Calculated properties

compound & symmetry & system & functional & remark & result \\
\hline
Cu & Fm-3m & randomly placed Ta atoms on Cu sites, 2.9 per 100 lattice sites & DFT-PBEsol & - & rms displacement u_rms of atoms from their lattice sites 0.05 Å; largest principal strain against the perfect crystal at equal volume, in any cell, uncertain by up to 2 points 0.8 % \\
c-BN & - & point defect Ir_B, chemical potentials referenced to the elemental phases & DFT-HSE06 & a hybrid suits this metal reservoir poorly; not checked against measurements & defect formation energy ΔHD,q (q = -2, EF = EV) 22.07 eV \\
β-Si3N4 & P63/m & Os on Si's site, charge -1, spin 1/2, about Cs symmetry, nucleus: Si with 4 N at 1.67 to 1.73 Å, 3.15 Å from the atom with the most spin & DFT-HSE06 & - & Voronoi atomic spin population ρ 0.007 electrons; integrated s spin density inside the atomic PAW sphere 0.001 electrons; l = 1 component of the spin population in the atom's PAW sphere 0.003 electrons; atomic d spin population ρd (PAW sphere) 0.002 electrons \\
initially bare Ir(100), after adsorbing 20.4 Cl per nm² & - & 1.18 nm² cell & rev-vdW-DF2//r²SCAN+rVV10 & a rebuilt layer, which a real surface needn't reach; r2SCAN+rVV10 missed its lab check on level shifts; r2SCAN+rVV10's magnetism here may be an artefact & work function 7.24 eV; change in work function from the unmodified surface 1.44 eV \\
hydroxylated m-HfO2(-111) (2.3 terminal OH nm⁻², 2.3 bridging OH nm⁻²) & - & reaction O-H* + SnBr4 → O-SnBr3* + HBr (first ligand exchange), cell area 1.31 nm² & r²SCAN+rVV10 & - & calculated thin-slab band gap with surface states for the starting surface 4.84 eV; calculated E_LUMO − E_HOMO of the thin slab after the step (surface states counted, any volatile product removed) 3.46 eV \\
OsSi & Pm-3m & Os randomly substituted for Si, 6.1 per 100 lattice sites, i.e. 12% of the Si sublattice, ferromagnetic initialization, static lattice, directionally averaged & LDA + Kubo-Greenwood on PBEsol geometries & spin-orbit coupling, which is left out, would probably raise it; relaxed without spin & ρ0↑ (↑ = spin parallel to the starting moments) 310 μΩ·cm; single-spin-channel residual resistivity ρ0 (spin antiparallel to the initial magnetisation) 310 μΩ·cm \\
hydroxylated wurtzite ZnO(10-10), with 3.0 terminal OH, 3.0 bridging OH and 3.0 H2O per nm² & - & surface O atom (bonded to H and 3 Zn; donating an H bond to O; 1.7 Å below the adsorbate-free surface's top heavy atom) beside reacted HCOOH (split into CHO2 (on Zn) and H (on O)), coverage 0.75 per nm² & PBEsol ΔSCF on r²SCAN+rVV10 geometries & other products may be lower & O 1s core-level binding energy (CLBE, from the surface's pre-adsorption vacuum level, aligned to one measured peak) 536.45 eV; oxygen 1s core-electron binding energy shift (ΔCEBE) from the same level in the substrate 1.40 eV \\
gas-phase protolysis Sc(MeCp)3 + N2H4 → Sc(NH2NH)(MeCp)2 + MeCpH & - & MeCpH: 1-methylcyclopentadiene & ωB97M-V//ωB97X-D3(BJ) & this method missed its lab check on transition metals' reaction enthalpies & reaction enthalpy ΔHr (298 K) -21.1 kJ/mol; ΔG_rxn (100 °C, 1 bar) -27.7 kJ/mol; ΔG_rxn (200 °C, 1 bar) -30.5 kJ/mol; ΔG_rxn (300 °C, 1 bar) -33.4 kJ/mol; ΔG_rxn (400 °C, 1 bar) -36.6 kJ/mol \\